DFT results

## tetragonal Sc$_{2}$CaSi$_{2}$ [P4mm, tetragonal]
PET-OMAD-S (machine-learned potential) results
lowest optical phonon at the zone centre (negative if imaginary): 79.93 cm⁻¹